- Cs2Cd3Nb2S9 (No. 1): G0W0 with the Bethe-Salpeter equation (from r2SCAN) computed optical energy gap from BSE on top of G0W0 2.66 eV, lowest direct excitonic transition energy from G₀W₀ and the Bethe–Salpeter equation 2.66 eV, computed exciton binding energy E_b accounted for in the optical band gap 0.93 eV
- β-CaB4O7: G0W0 with the Bethe-Salpeter equation (from r2SCAN) (remark: estimated for the indirect exciton, with the direct one at 9.74 eV) computed optical energy gap from BSE on top of G0W0 9.36 eV